{"compound": "amorphous InGaZnO4 quenched at 3 K/ps", "system": "O atom (bonded to 1 Ga and 3 Zn; 3.21 Å from the defect) at an O vacancy (charge 0; the missing O was bonded to 2 In, 1 Ga and 1 Zn; nearest metals Ga at 1.5 Å, Zn at 1.8 Å, In at 2.0 Å, In at 2.5 Å and Zn at 3.3 Å)", "method": "LAK on r2SCAN geometries", "remark": "such values missed their lab check; a learned potential made the glass", "C_Q (e²qQ/h) of ¹⁷O [MHz]": 2.50}
{"compound": "H/Ge(100)-(2×1) at one H per dimer atom", "system": "reaction PCl3 → PCl2* + Cl*, 1.28 nm² cell", "method": "r2SCAN+rVV10", "remark": "other bonds change too", "newly formed P-Ge bond length in the product [Å]": 2.36, "newly formed Cl-Ge bond length in the product [Å]": 2.21}
{"compound": "amorphous SiO2 with 4.1 OH/nm²", "system": "reaction O-[C3H9Si]* + Hf(MeCp)2Me2 → O-Hf(MeCp)2Me* + [C3H9Si]Me (Hf(MeCp)2Me2 = dimethylbis(methylcyclopentadienyl)hafnium) at a full inhibitor layer of (dimethylamino)trimethylsilane (bound by SiMe3(NMe2) + H* → SiC3H9* + C2H7N; 2.8 per nm²), less one molecule per cell,, 1.45 nm² cell, gas at 10 Pa", "method": "transition-state theory on rev-vdW-DF2//r2SCAN+rVV10", "remark": "not checked against measurements; a higher saddle may lie on the way; from a constrained structure, not a true saddle; one patch of a glass that a learned potential made; the slab has a lower form; with estimated vibrations", "log10 of the net rate per site in s⁻¹ at 150 °C, for this reaction in the absence of competing ones": -35.3, "log10 of the net rate per site in s⁻¹ at 250 °C, for this reaction in the absence of competing ones": -29.0, "log10 of the net rate per site in s⁻¹ at 350 °C, for this reaction in the absence of competing ones": -24.7}
{"compound": "SiO2 on the polar planes of SiC (4H polytype)", "system": "O atom (bonded to 1 H at 0.96 Å and 1 Si at 1.60 Å with an angle of 120°; 3.9 Å from the defect's centre; 3.4 Å into the amorphous SiO2 from the interface at the Si face (0001) of 4H-SiC) at interstitial H (charge -1; 4.7 Å into the amorphous SiO2 from the interface at the C face (000-1) of 4H-SiC) in a stack", "method": "HSE06 ΔSCF", "remark": "atoms' shifts narrowly missed their lab check; one small model of the interface", "O 1s CLS vs. mean BE inside defect-free a-SiO2 [eV]": -1.02}
{"compound": "D0a MoNi3", "system": "r2SCAN structure, axes a < c < b", "method": "r2SCAN+SOC + Boltzmann transport with a constant mean free path", "remark": "not checked against measurements", "orbital MR (B ⊥ I, Bλ = 100 T nm, three-axis average) [%]": 1.5, "orbital MR (B ⊥ I, Bλ = 1000 T nm, three-axis average) [%]": 37, "orbital Δρ∥/ρ0 averaged over three axes at Bℓ = 100 T·nm [%]": 0.37, "orbital Δρ∥/ρ0 averaged over three axes at Bℓ = 1000 T·nm [%]": 11}
{"compound": "clean (010) face of orthorhombic NiSi (Pnma, shortest axis b)", "system": "C atom (bonded to H, C and S, and to Ni of the surface) of intact adsorbed thiophene, coverage 0.89 per nm²", "method": "RPBE ΔSCF on r2SCAN+rVV10 geometries", "remark": "not checked against measurements; the thin slab distorts; the surface is metastable, as it has a lower form", "core-level C 1s binding-energy shift (relative to C bonded to H, C and S in gaseous thiophene, after adding the adsorbate-free surface's work function) [eV]": -1.22}
{"compound": "Ru(CH2CHCHCH2)(CO)3 adsorbed on Ru(0001)", "method": "rev-vdW-DF2", "shortest Ru-Ru bond length at the adsorbate/surface interface [Å]": 2.54, "nearest surface Ru distance from adsorbate C [Å]": 1.92, "nearest surface Ru distance from adsorbate H [Å]": 2.00, "longest intra-adsorbate Ru-C bond length [Å]": 2.35, "maximum C–C bond distance in the adsorbate [Å]": 1.46, "length of the C–H bond in the adsorbed state [Å]": 1.15}
{"compound": "the aqueous cleavage of the Si-N bond of Si(NH2)3-N(SiH3)2 (a cluster model of silicon nitride) by two HF", "system": "3 further explicit waters, etchant at 1 mol/L, its parts already together, associative path", "method": "PBE0-D3(BJ)/SMD//B3LYP-D4", "remark": "this method missed its lab check", "free energy of the pre-reaction complex with respect to the isolated reactants at 25 °C [kJ/mol]": -15.1, "free energy of the Si–F bond-forming transition state TS1 relative to the isolated reactants at 25 °C [kJ/mol]": 3.4, "G_rel of the 1st intermediate (adduct, T = 25 °C, referenced to separated reactants) [kJ/mol]": -40.9, "relative Gibbs energy of TS2 (2 H transfers, 25 °C, separated reactants = 0) [kJ/mol]": -34.2, "free energy of intermediate 2 (an adduct) with respect to the isolated reactants at 25 °C [kJ/mol]": -59.2, "Gibbs free energy of TS3 (Si-F bond formation) relative to the separated reactants at 25 °C [kJ/mol]": -44.3}
{"compound": "tungsten disilicide", "space_group": "I4/mmm, #139", "system": "randomly located silicon vacancy defects (V_Si), 5.8 per 100 lattice sites, or 9% of the Si sites, atoms at rest, averaged over directions", "method": "r2SCAN + Kubo-Greenwood on PBEsol geometries", "remark": "not checked against measurements; the host has few or slow carriers, so it may be off severalfold", "residual resistivity ρ0 [μΩ-cm]": 160, "specific residual resistivity of the defects ρ0/c [μΩ cm per % of sites]": 27}
{"compound": "additional aluminum atom in the amorphous Zn2SiO4 matrix", "system": "charge +3, Fermi level at mid-gap, mean over cells' lowest sites", "method": "r2SCAN+rVV10 on r2SCAN geometries", "remark": "not checked against measurements; a learned potential made the glass", "E_sol vs. bulk Al [eV]": -5.45, "formation energy with μ_Al set to the energy of an isolated Al atom [eV]": -9.19}
{"compound": "SiFN(CH3)2* → SiN(CH3)2* + F* step on the Ni-terminated δ-Ni2Si(100) slab (axes b < a < c)", "method": "r2SCAN+rVV10//rev-vdW-DF2", "remark": "not checked against measurements", "reaction energy with each species adsorbed separately [eV]": 0.98}
{"compound": "wurtzite-type AlN with zinc substituted on 16.7% and zirconium on 16.7% of the cation sites", "system": "(0001) film at -2% biaxial strain, one quasi-random Al32Zn8Zr8N48 cell", "method": "GGA-PBEsol", "remark": "the same calculation in r2SCAN+rVV10 missed its lab check", "εxx^∞ (x ⊥ c)": 5.75, "ε∞ (E ∥ c)": 6.00}
{"compound": "diamond cubic Si", "space_group": "Fd-3m", "system": "Au on Si's site next to interstitial H, net spin 1 μB at charge +1 and 2 μB at charge 0", "method": "HSE", "remark": "the spin is unsure", "ΔQ (+1/0) [amu^½ Å]": 1.32, "ΔR_max between charge states +1 and 0 [Å]": 0.08}
{"compound": "amorphous phase of In-Ga-Zn-O with 3:1:2 cation stoichiometry", "system": "Zn atom (bonded to 4 O; 3.18 Å from the defect) at interstitial H (charge -1; as H on metal; nearest metals Zn at 1.7 Å, In at 1.9 Å, Ga at 2.4 Å, Zn at 3.2 Å and In at 3.3 Å)", "method": "HSE06 on r2SCAN geometries", "remark": "such values missed their lab check; a learned potential made the glass; usually not the lowest form at this charge", "⁶⁷Zn C_Q [MHz]": 25.1}
{"compound": "self-trapped holes (a peroxide at charge +2) in amorphous In-Zn oxide (In:Zn = 1:1)", "system": "on atoms within a few Å of an O site at the top of the valence band, originally bonded to Zn at 1.91 Å, Zn at 1.95 Å, In at 2.09 Å, Fermi level at the conduction band minimum, against the perfect film", "method": "HISS", "remark": "a learned potential made the glass; not checked against measurements, and a related check on crystals missed; one site in one model", "energy of formation for charge state +2 [eV]": 3.65}
{"compound": "WO2Br2 on W(110)", "method": "rev-vdW-DF2", "remark": "a bond is so stretched that an adsorbate may be little more than its pieces", "shortest W-W bond length at the adsorbate/surface interface [Å]": 2.64, "nearest surface W distance from adsorbate Br [Å]": 2.67, "nearest surface W distance from adsorbate O [Å]": 1.99, "length of the W–Br bond in the adsorbed state [Å]": 2.57, "length of the W–O bond in the adsorbed state [Å]": 1.86}